With DFT-r2SCAN, we obtain for monoclinic Ir3RuMn (C2/m) a Mn 3d PDOS per atom integrated over occupied states of 5.6, an occupied Mn 3d band center relative to the Fermi level of -3.04 eV, a Ru 4d PDOS per atom integrated over occupied states of 7.2, an occupied Ru 4d band center relative to the Fermi level of -3.26 eV, an Ir 5d PDOS per atom integrated over occupied states of 7.9 and an occupied Ir 5d band center relative to the Fermi level of -3.71 eV. With DFT-r2SCAN, we obtain for Hf2TiPd2Cu2As4 (Pm) a Hf 5d PDOS per atom integrated over occupied states of 3.1, an occupied Hf 5d band center relative to the Fermi level of -3.36 eV, a Ti 3d PDOS per atom integrated over occupied states of 2.9, an occupied Ti 3d band center relative to the Fermi level of -2.29 eV, a Pd 4d PDOS per atom integrated over occupied states of 9.1 and an occupied Pd 4d band center relative to the Fermi level of -3.93 eV. Calculations on SrCu2AlSe4 (I-42m) with DFT-r2SCAN yield a Cu 3d PDOS per atom integrated over occupied states of 9.7, an occupied Cu 3d band center relative to the Fermi level of -2.17 eV, an Al 3p PDOS per atom integrated over occupied states of 1.7, a Se 4p PDOS per atom integrated over occupied states of 4.9 and an occupied Se 4p band center relative to the Fermi level of -3.00 eV. With DFT-r2SCAN, we obtain for orthorhombic Ga2Ag9Ba3 (Immm) a Ba 5p PDOS per atom integrated over occupied states of 6.0, an occupied Ba 5p band center relative to the Fermi level of -13.84 eV, an Ag 4d PDOS per atom integrated over occupied states of 9.9, an occupied Ag 4d band center relative to the Fermi level of -4.86 eV, a Ga 4s PDOS per atom integrated over occupied states of 1.6 and an occupied Ga 4s band center relative to the Fermi level of -6.00 eV. Calculations on tetragonal Ru5W2SiB2 (P4/mbm) with DFT-r2SCAN yield a B 2p PDOS per atom integrated over occupied states of 2.4 and an occupied B 2p band center relative to the Fermi level of -5.24 eV. With DFT-r2SCAN, we obtain for orthorhombic TmBCO (Pmmm) a Ba 5p PDOS per atom integrated over occupied states of 5.9, an occupied Ba 5p band center relative to the Fermi level of -10.91 eV, a Tm 5d PDOS per atom integrated over occupied states of 1.2, an occupied Tm 5d band center relative to the Fermi level of -3.85 eV, a Cu 3d PDOS per atom integrated over occupied states of 9.2 and an occupied Cu 3d band center relative to the Fermi level of -2.82 eV. Calculations on monoclinic SnP4O12 (C2/c) with DFT-r2SCAN yield a Sn 5s PDOS per atom integrated over occupied states of 0.6, a normalized first moment of the occupied Sn 5s projected density of states about the VBM of -7.87 eV, a Sn 5p PDOS per atom integrated over occupied states of 1.0, a normalized first moment of the occupied Sn 5p projected density of states about the VBM of -5.66 eV, a P 3p PDOS per atom integrated over occupied states of 1.1 and a normalized first moment of the occupied P 3p projected density of states about the VBM of -5.79 eV. Calculations on Fr2RbZrOF5 (I4mm) with DFT-r2SCAN yield a Rb 4p PDOS per atom integrated over occupied states of 6.0, a normalized first moment of the occupied Rb 4p projected density of states about the VBM of -8.46 eV, a Zr 4d PDOS per atom integrated over occupied states of 1.7, a normalized first moment of the occupied Zr 4d projected density of states about the VBM of -2.75 eV, an O 2p PDOS per atom integrated over occupied states of 5.0 and a normalized first moment of the occupied O 2p projected density of states about the VBM of -0.15 eV. Calculations on orthorhombic Ga3ZnSr4 (Imm2) with DFT-r2SCAN yield a Zn 3d PDOS per atom integrated over occupied states of 10, an occupied Zn 3d band center relative to the Fermi level of -7.25 eV, a Ga 4s PDOS per atom integrated over occupied states of 1.5, an occupied Ga 4s band center relative to the Fermi level of -5.82 eV, a Ga 4p PDOS per atom integrated over occupied states of 3.0 and an occupied Ga 4p band center relative to the Fermi level of -1.38 eV. Calculations on orthorhombic Ba3O2F (Immm) with DFT-r2SCAN yield a Ba 5p PDOS per atom integrated over occupied states of 5.8, an occupied Ba 5p band center relative to the Fermi level of -14.45 eV, an O 2p PDOS per atom integrated over occupied states of 5.3, an occupied O 2p band center relative to the Fermi level of -4.22 eV, a F 2p PDOS per atom integrated over occupied states of 5.7 and an occupied F 2p band center relative to the Fermi level of -8.01 eV. With DFT-r2SCAN, we obtain for tetragonal Au4Sr2GeSi3 (P-4m2) an Au 5d PDOS per atom integrated over occupied states of 9.6, an occupied Au 5d band center relative to the Fermi level of -5.40 eV, a Ge 4s PDOS per atom integrated over occupied states of 1.7, an occupied Ge 4s band center relative to the Fermi level of -8.42 eV, a Ge 4p PDOS per atom integrated over occupied states of 3.0 and an occupied Ge 4p band center relative to the Fermi level of -3.53 eV. With r2SCAN+rVV10, we obtain for orthorhombic LiNO3·3H2O (Cmcm) a N 2p PDOS per atom integrated over occupied states of 1.8, a normalized first moment of the occupied N 2p projected density of states about the VBM of -7.67 eV, a H 1s PDOS per atom integrated over occupied states of 0.4, a normalized first moment of the occupied H 1s projected density of states about the VBM of -6.67 eV, an O 2p PDOS per atom integrated over occupied states of 4.8 and a normalized first moment of the occupied O 2p projected density of states about the VBM of -3.26 eV. Calculations on tetragonal Mg3S2O10H2 (P43212) with DFT-r2SCAN yield a H 1s PDOS per atom integrated over occupied states of 0.3, a normalized first moment of the occupied H 1s projected density of states about the VBM of -4.51 eV, a S 3p PDOS per atom integrated over occupied states of 1.2, a normalized first moment of the occupied S 3p projected density of states about the VBM of -6.18 eV, an O 2p PDOS per atom integrated over occupied states of 5.1 and a normalized first moment of the occupied O 2p projected density of states about the VBM of -2.66 eV. With DFT-r2SCAN, we obtain for orthorhombic Pt6Fe5Ta (Cmmm) a Ta 5d PDOS per atom integrated over occupied states of 3.9, an occupied Ta 5d band center relative to the Fermi level of -3.68 eV, a Fe 3d PDOS per atom integrated over occupied states of 6.6, an occupied Fe 3d band center relative to the Fermi level of -3.22 eV, a Pt 5d PDOS per atom integrated over occupied states of 9.0 and an occupied Pt 5d band center relative to the Fermi level of -4.08 eV. Calculations on tetragonal ZnSr2O2Cl2 (I4/mmm) with DFT-r2SCAN yield a Zn 3d PDOS per atom integrated over occupied states of 9.9, a normalized first moment of the occupied Zn 3d projected density of states about the VBM of -6.22 eV, an O 2p PDOS per atom integrated over occupied states of 5.4, a normalized first moment of the occupied O 2p projected density of states about the VBM of -3.02 eV, a Cl 3p PDOS per atom integrated over occupied states of 5.7 and a normalized first moment of the occupied Cl 3p projected density of states about the VBM of -4.53 eV. Calculations on trigonal Al2EuSi2 (P-3m1) with DFT-r2SCAN yield a Si 3p PDOS per atom integrated over occupied states of 3.1 and an occupied Si 3p band center relative to the Fermi level of -2.83 eV. With DFT-r2SCAN, we obtain for tetragonal AlScCa2O (P4/mmm) a Sc 3d PDOS per atom integrated over occupied states of 1.7, an occupied Sc 3d band center relative to the Fermi level of -1.93 eV, an Al 3p PDOS per atom integrated over occupied states of 3.4, an occupied Al 3p band center relative to the Fermi level of -1.27 eV, an O 2p PDOS per atom integrated over occupied states of 5.2 and an occupied O 2p band center relative to the Fermi level of -5.64 eV. Calculations on ZrNiPdGa (F-43m) with DFT-r2SCAN yield a Ga 4s PDOS per atom integrated over occupied states of 1.2, an occupied Ga 4s band center relative to the Fermi level of -7.22 eV, a Ga 4p PDOS per atom integrated over occupied states of 2.6 and an occupied Ga 4p band center relative to the Fermi level of -3.25 eV. With r2SCAN+rVV10, we obtain for rhombohedral AuK8I4Br3 (R-3m) a K 3p PDOS per atom integrated over occupied states of 6.0, a normalized first moment of the occupied K 3p projected density of states about the VBM of -12.42 eV, an Au 5d PDOS per atom integrated over occupied states of 10, a normalized first moment of the occupied Au 5d projected density of states about the VBM of -0.98 eV, an I 5p PDOS per atom integrated over occupied states of 5.7 and a normalized first moment of the occupied I 5p projected density of states about the VBM of -0.77 eV. Calculations on Ir2InSi (P2/m) with DFT-r2SCAN yield a Si 3p PDOS per atom integrated over occupied states of 2.7 and an occupied Si 3p band center relative to the Fermi level of -5.87 eV. Calculations on monoclinic MnCaF5 (P21/c) with r2SCAN+U yield a Mn 3d PDOS per atom integrated over occupied states of 4.7, a normalized first moment of the occupied Mn 3d projected density of states about the VBM of -3.49 eV, a F 2p PDOS per atom integrated over occupied states of 5.7 and a normalized first moment of the occupied F 2p projected density of states about the VBM of -3.60 eV. With DFT-r2SCAN, we obtain for La3Zn2Sb3O14 (R-3m) a Sb 5s PDOS per atom integrated over occupied states of 0.7, a normalized first moment of the occupied Sb 5s projected density of states about the VBM of -7.95 eV, a Sb 5p PDOS per atom integrated over occupied states of 1.1, a normalized first moment of the occupied Sb 5p projected density of states about the VBM of -4.60 eV, an O 2p PDOS per atom integrated over occupied states of 5.0 and a normalized first moment of the occupied O 2p projected density of states about the VBM of -2.19 eV. Calculations on orthorhombic Al3CoSc (Pnma) with DFT-r2SCAN yield a Sc 3d PDOS per atom integrated over occupied states of 1.8, an occupied Sc 3d band center relative to the Fermi level of -1.80 eV, a Co 3d PDOS per atom integrated over occupied states of 8.1, an occupied Co 3d band center relative to the Fermi level of -1.81 eV, an Al 3p PDOS per atom integrated over occupied states of 2.3 and an occupied Al 3p band center relative to the Fermi level of -3.45 eV. Calculations on Ba2GaGe (Amm2) with DFT-r2SCAN yield a Ba 5p PDOS per atom integrated over occupied states of 6.0, an occupied Ba 5p band center relative to the Fermi level of -14.05 eV, a Ga 4s PDOS per atom integrated over occupied states of 1.5, an occupied Ga 4s band center relative to the Fermi level of -5.73 eV, a Ga 4p PDOS per atom integrated over occupied states of 2.7 and an occupied Ga 4p band center relative to the Fermi level of -1.79 eV.